Zr2N [P-3m1], (0001) surface plane by r2SCAN -> surface energy per unit area 1.93 J/m2
Mn2Ga3 [P4/m], (100) surface plane by r2SCAN -> surface energy per unit area 1.13 J/m2
Ca2YSbO6 [R-3], (02-21) surface by r2SCAN (remark: may be polar) -> surface energy per unit area 1.50 J/m2
Ga2Sb2Te5 [P-3m1], (0001) surface by LDA -> surface energy per unit area 0.16 J/m2